Task: estimate the r²SCAN+U result for Mn1 O4 U1 [Imma].
Answer: bulk modulus 93 GPa

Task: estimate the r2SCAN result for Ag1 Ca2 Pt1 [P21/m].
Answer: net moment 0.00 μB per atom

Task: estimate the r²SCAN+rVV10 result for As1 S1 Sn1 [P-1].
Answer: theoretical least direct gap 1.40 eV

Task: estimate the r2SCAN result for the Er1 In1 Rh1 (11-21) surface [P-62m].
Answer: surface energy 1.19 J/m²

Task: estimate the the Boltzmann equation for a metal (r²SCAN, scaled by Ziman's formula, with PBEsol's spin-orbit correction) result for Ta2BC [Cmcm].
Answer: phonon-limited resistivity at 77 K by Ziman's formula in r2SCAN, with any correction for spin-orbit coupling 5.68 μΩ cm

Task: estimate the r2SCAN result for Bi1 Fe1 Mg2 O6 [R3].
Answer: largest atomic moment 3.85 μB, magnetisation 0.00 T and lead of parallel spins over the best other order -25 meV per magnetic atom

Task: estimate the Boltzmann equation in r²SCAN result for Ge [P43212].
Answer: share of the lattice thermal conductivity that is tunnelling between modes at 300 K by the Boltzmann equation in r2SCAN 0.48 %, ratio of the best direction's lattice thermal conductivity to the worst's at 300 K by the Boltzmann equation in r2SCAN 1.39, lattice thermal conductivity in its worst direction at 300 K by the Boltzmann equation in r2SCAN 13.89 W/(m K), mean width of the phonons, as a share of their frequency, at 300 K by the Boltzmann equation in r2SCAN 0.59 % and mean lattice thermal conductivity in r2SCAN at 300 K 17.5 W/(m K)
Experimentally, Ge (diamond, Fd-3m) has a thermal conductivity of 0.6 W/(cm K).

Q: What does r²SCAN, from the optical spectrum give for Ca2 Sr1 Zn4 [Immm]?
A: The plasma energy of the free electrons is 4.71 eV.

Task: estimate the r²SCAN+rVV10 result for Br2 H1 La1 [P63/mmc].
Answer: net moment 0.00 μB per atom

Q: What does r²SCAN+rVV10 give for the Be5 Se2 Te3 (116) surface [I-4m2]?
A: The surface energy is 0.70 J/m².

Task: estimate the r²SCAN+U result for As1 K1 Ni1 O4 [R-3].
Answer: volume 14.7 Å³ per atom

Q: What does r2SCAN give for MnCo2Ni8 [C2/m]?
A: The volume is 10.8 Å³ per atom.

Q: What does r2SCAN give for Cd3 S1 Te2 [Cc]?
A: The density is 5.47 g/cm³, the energy above competing phases is 20 meV/atom and the cohesive energy is 2.41 eV/atom.

Q: What does anisotropic Eliashberg theory in r²SCAN give for MoNiB2 [Pnma] (spin-orbit: if heavy)?
A: The superconducting temperature by anisotropic Eliashberg theory in r2SCAN, with any correction for spin-orbit coupling is 0.0 K.

Q: What does r2SCAN give for Y3Pd2In3 [P-62m]?
A: The density is 7.32 g/cm³, the energy above competing phases is 26 meV/atom, the cohesive energy is 4.29 eV/atom and the states at Fermi level is 0.53 per eV per atom.

Task: estimate the r2SCAN result for the Bi4 Ca3 (001) surface [Cmcm].
Answer: surface energy 0.45 J/m²

Task: estimate the r2SCAN result for Al2 C1 S1 [P-3m1].
Answer: shear modulus 28 GPa and Young's modulus 70 GPa

Task: estimate the r²SCANh result for In2Sn3S7 [P21/m].
Answer: theoretical band gap 1.14 eV

Q: What does Boltzmann equation in r²SCAN+U+rVV10 give for Co8 Li1 O16 [P-1] (remark: without scattering by spins)?
A: The lattice thermal conductivity in its worst direction at 300 K by the Boltzmann equation in r2SCAN+U is 2.03 W/(m K), the ratio of the best direction's lattice thermal conductivity to the worst's at 300 K by the Boltzmann equation in r2SCAN+U is 35.50 and the mean lattice thermal conductivity in r2SCAN+U with dispersion forces at 300 K is 45.4 W/(m K).

Q: What does r²SCAN+rVV10 give for the Cd1 Dy2 Te4 (311) surface [Fd-3m]?
A: The surface energy is 0.61 J/m².

Q: What does r²SCAN+rVV10 give for In1 Li5 S4 [Pmmn]?
A: The energy of formation is -1.32 eV per atom.

Q: What does r2SCAN give for Be1 O4 Zn3 [I-42m]?
A: The volume is 10.3 Å³ per atom.

Task: estimate the HSE06 result for Fe1 O5 Sb1 Sr1 [Pbam].
Answer: theoretical band gap 3.03 eV

Q: What does r2SCAN give for Fe1 La6 Pb2 [Fm-3m]?
A: The density is 7.61 g/cm³, the energy above competing phases is 29 meV/atom, the cohesive energy is 4.19 eV/atom and the states at Fermi level is 0.69 per eV per atom.